crystal  symmetry  method  VRH shear modulus G [GPa]  Young's modulus (Voigt–Reuss–Hill average) [GPa]  elastic tensor component C11 [GPa]  elastic tensor component C12 [GPa]  elastic tensor component C13 [GPa]  elastic tensor component C33 [GPa]
ZnSc2GeN4  I-42m  MACE-MPA-0+D3(BJ) (machine-learned potential)  40.01  108.0  208.8  140.1  109.8  102.2